First-principles data

When a free-standing (101)-oriented anatase TiO2 film (I41/amd, 6 cation layers thick) (2-by-1 cell, both faces clean) is calculated with r2SCAN on r2SCAN+rVV10 geometries (remark: not checked against measurements; these methods wrongly put other TiO2 phases below rutile), the formation energy from the bulk rutile polymorph (P42/mnm) is 94.3 meV per cation and the energy of the parent bulk crystal relative to bulk rutile (P42/mnm) is -42.5 meV per cation.